| Compound | Symmetry | Method | Result |
|---|---|---|---|
| Ba2RhZn2 | No. 12 | r2SCAN | imaginary part of the dielectric constant due to interband transitions at 3 eV 7.3; imaginary part of the dielectric constant due to interband transitions at 5 eV 3.3 |
| Na2CrPuS4 | No. 10 | r2SCAN | magnitude of m_s(Cr) with SOC 3.10 μB; magnitude of m_s(Pu) with SOC 4.36 μB |
| KRa2Ni2F9 | No. 160 | r2SCAN+U | conduction-band effective mass parallel to the ab plane 6.8 m₀ |
| MnTi(PO4)2 | No. 11 | r2SCAN+U shifted to the HSE06 gap | refractive index at 589 nm for light polarized at 35° to a 1.88; refractive index along the b axis at 589 nm 1.91; principal index of refraction at λ = 589 nm with vibration direction 35° from c 1.94 |